DFT results

| crystal | symmetry | case | theory | result |
|---|---|---|---|---|
| Si | Fd-3m | in biaxial tension in (110), equal strains in the plane, free along its normal | r2SCAN | change in volume when biaxially strained by 12% 21.7 %; change in volume when biaxially strained by 14% 25.9 %; change in volume when biaxially strained by 16% 30.3 %; change in volume when biaxially strained by 18% 34.5 %; change in volume when biaxially strained by 20% 38.8 %; change in volume when biaxially strained by 22% 43.1 % |
| AlN | P63mc | ordered alloy with P on 1 of 8 N sites, wurtzite structure, neutral Al8N7P cell of symmetry P3m1, in tension along [0001], other stresses relaxed | r2SCAN | dilatation at 1% applied strain in tension 0.6 %; dilatation at 2.5% applied strain in tension 1.6 %; dilatation at 5% applied strain in tension 3.3 %; dilatation at 7.5% applied strain in tension 5.1 %; dilatation at 10% applied strain in tension 7.0 %; dilatation at 11.2% applied strain in tension 8.0 % |